[MS-PBEl] orthorhombic VAu₂ [Cmcm]: total magnetic moment per atom = 0.0 μ_B/atom